Simulation summary

Calculations on Au₄Ba₃Sr [P3m1] (fixed SrCa₃Au₄ cell) with PET-OMAD-S (machine-learned potential) yield an elastic tensor component C44 of 17.46 GPa, a Hill-averaged Poisson ratio of 0.317, a longitudinal wave velocity of the polycrystalline aggregate of 2.080 km s⁻¹, a S-wave velocity of the polycrystalline material of 1.078 km s⁻¹ and a Debye temperature ΘD from the average sound velocity of 117.1 K.
With PET-MAD-S 1.6 (machine-learned potential), we obtain for AlZn₂LiSe₄ [I4̄] (fixed LiCd₂AlSe₄ cell) an elastic tensor component C44 of 29.12 GPa, a Hill-averaged Poisson ratio of 0.189, a longitudinal wave velocity of the polycrystalline aggregate of 3.988 km s⁻¹, a S-wave velocity of the polycrystalline material of 2.471 km s⁻¹ and a Debye temperature ΘD from the average sound velocity of 275.1 K.
Calculations on Ir₃Co [Pm3̄m] with r2SCAN yield an elastic tensor component C44 of 238.7 GPa, a Hill-averaged Poisson ratio of 0.258, a longitudinal wave velocity of the polycrystalline aggregate of 5.602 km s⁻¹, a S-wave velocity of the polycrystalline material of 3.200 km s⁻¹ and a Debye temperature ΘD from the average sound velocity of 446.0 K.
With MACE-MPA-0 (machine-learned potential), we obtain for Nb₃HfC₂P₂ [P3m1] an elastic tensor component C44 of 153.5 GPa, a Hill-averaged Poisson ratio of 0.269, a longitudinal wave velocity of the polycrystalline aggregate of 6.928 km s⁻¹, a S-wave velocity of the polycrystalline material of 3.893 km s⁻¹ and a Debye temperature ΘD from the average sound velocity of 535.1 K.